DFT results

Q: What does DD-PBE0 on HSE06 geometries give for the In(Sn)–In(Sn) pair in rutile SnO2 [P42/mnm] (charge -1, spin 1/2, about Cs symmetry, nucleus: Sn with 6 O at 2.01 to 2.12 Å, 2.12 Å from the atom with the most spin) (remark: the isotropic part lacks core polarization)?
A: The isotropic component of the tin-119 hyperfine tensor is 141 MHz and the ¹¹⁹Sn dipolar hyperfine coupling T (A∥ = a_iso + 2T) is 6.26 MHz.

Q: What does DD-PBE0 on HSE06 geometries give for the Sn(Hf)–W(Hf) pair in monoclinic HfO2 [P21/c] (charge 0, spin 1, about C1 symmetry, nucleus: Sn with 7 O at 2.03 to 2.35 Å, part of the defect, 3.41 Å from the atom with the most spin) (remark: the isotropic part lacks core polarization)?
A: The isotropic component of the tin-119 hyperfine tensor is -433 MHz and the ¹¹⁹Sn dipolar hyperfine coupling T (A∥ = a_iso + 2T) is -4.50 MHz.